Computed values

Calculations on the etch step (*Si)3SiF + FNO(g) → (*Si)2SiF2 + *Si(NO) (FNO breaking the Si-Si back bond) on Si(111), with one F on each top Si atom (1.15 nm² cell) with HSE06-D3(BJ)//r2SCAN+rVV10 (remark: r2SCAN+rVV10 missed its lab check on barriers; a lower path may exist; a structure isn't fully relaxed; its electronic state is in doubt; the path was followed in a higher electronic state) yield an activation energy barrier, intermediate as reference of 0.82 eV.